First-principles data

At the HSE06 level, L12 Fe₃Ga (Pm3̄m) (+3% [001]/[110] shear strain) (remark: without LO-TO splitting) shows a highest optical phonon frequency at Γ of 300 1/cm.
According to HSE06, Ba₂TiSnS₆ (R3̄) (remark: doubtful: the cell and its end members may not have kept one structure) has a BaSnS₃–BaTiS₃ mixing energy (R3̄c endmembers as reference) of 25.76 meV per atom.
At the PBEsol level, Lu₃Ni₂O₆ (I4/mmm) (using the La₃Ni₂O₆ cell parameters) shows an electronic density of states near the Fermi level (within about 0.4 eV) of 0.392 states/eV per atom.
At the r²SCAN level, NbMo₂Al₉ (Fmmm) shows a mean bond length at the Mo site for 12-fold coordination of 2.780 Å.